## InGa5AlAs7 (space group R3m)
DFT (PBEsol) results
polycrystalline shear modulus in the Voigt-Reuss-Hill approximation: 38.95 GPa
Young's modulus E in the Hill approximation: 97.83 GPa
elastic stiffness c11: 125.2 GPa
elastic stiffness c12: 40.40 GPa
elastic stiffness c13: 33.55 GPa
elastic stiffness c33: 136.2 GPa

## C3Hf2Ta (space group I4/mmm, tetragonal)
PET-OMAD-S (machine-learned potential) results
polycrystalline shear modulus in the Voigt-Reuss-Hill approximation: 172.4 GPa
Young's modulus E in the Hill approximation: 422.2 GPa
elastic stiffness c11: 470.9 GPa
elastic stiffness c12: 203.1 GPa
elastic stiffness c13: 89.31 GPa
elastic stiffness c33: 592.7 GPa

## Mn3Nb2Ti (space group P4/mmm, tetragonal)
SevenNet-l3i5 (machine-learned potential) results
polycrystalline shear modulus in the Voigt-Reuss-Hill approximation: 44.60 GPa
Young's modulus E in the Hill approximation: 124.3 GPa
elastic stiffness c11: 257.0 GPa
elastic stiffness c12: 152.3 GPa
elastic stiffness c13: 163.1 GPa
elastic stiffness c33: 291.2 GPa

## Al2Cu3O6Sc (space group C2/m, monoclinic)
DFT (PBEsol) results
polycrystalline shear modulus in the Voigt-Reuss-Hill approximation: 67.18 GPa
Young's modulus E in the Hill approximation: 177.8 GPa
frequency of the highest optical mode at Γ in the computed cell: 733.3 1/cm
CuAlO2–CuScO2 mixing energy (R-3m endmembers as reference): 31.96 meV atom⁻¹
Poisson's ratio (Hill): 0.323
polycrystalline longitudinal sound velocity: 7.210 km/s

## MgO6Sc2Zr (space group R3, rhombohedral)
SevenNet-0 (machine-learned potential) results
polycrystalline shear modulus in the Voigt-Reuss-Hill approximation: 69.59 GPa
Young's modulus E in the Hill approximation: 181.8 GPa
elastic stiffness c11: 267.7 GPa
elastic stiffness c12: 129.6 GPa
elastic stiffness c13: 101.6 GPa
elastic stiffness c33: 221.9 GPa

## HfSn3O8 (space group C2/m)
DFT (PBEsol) results
polycrystalline shear modulus in the Voigt-Reuss-Hill approximation: 91.54 GPa
Young's modulus E in the Hill approximation: 238.3 GPa
Poisson's ratio (Hill): 0.301
polycrystalline longitudinal sound velocity: 6.565 km/s
speed of sound (shear waves, polycrystal): 3.500 km/s

## AlGeRu4Zn2 (space group P4/mmm, tetragonal)
SevenNet-l3i5 (machine-learned potential) results
polycrystalline shear modulus in the Voigt-Reuss-Hill approximation: 51.69 GPa
Young's modulus E in the Hill approximation: 141.8 GPa
elastic stiffness c11: 260.2 GPa
elastic stiffness c12: 142.3 GPa
elastic stiffness c13: 156.5 GPa
elastic stiffness c33: 230.0 GPa

## Ga2STe3Zn (space group P1, triclinic)
PET-OMat-S (machine-learned potential) results
polycrystalline shear modulus in the Voigt-Reuss-Hill approximation: 21.00 GPa
Young's modulus E in the Hill approximation: 51.56 GPa
frequency of the highest optical mode at Γ in the computed cell: 290.5 1/cm
Poisson's ratio (Hill): 0.228
polycrystalline longitudinal sound velocity: 3.437 km/s
speed of sound (shear waves, polycrystal): 2.041 km/s